WMo2N6 [P1, No. 1]; DFT-r2SCAN; volume per atom 14 Å³ per atom
La3MoAs5 [P63/m, No. 176]; r²SCAN+rVV10; volume per atom 23 Å³ per atom
Ba4CuO4 [I4/mmm, No. 139], no spin; DFT-r2SCAN; volume per atom 20 Å³ per atom
Sn2GeAs4 [P-421m, No. 113], no spin; r²SCAN+rVV10; volume per atom 24 Å³ per atom